Simulation summary

crystal, space group, functional, atomic volume [Å³ per atom]
Ga5P2As3, R3m, PET-MAD-S 1.6 (machine-learned potential), 22
TiMoAl, P63/mmc, DFT-PBEsol, 15
MoC, Cmcm, PET-OMAD-S (machine-learned potential), 11
Sn3MgSe2Te2, R3m, r²SCANh+SOC, 29
SrZn2AlGe, Fmm2, PET-OMat-S (machine-learned potential), 21
Ta3Mn, P4/mmm, OFR2, 16
YScAl6, P-6m2, r²SCAN+SOC, 18
Cu2SnSb, P-6m2, TM, 18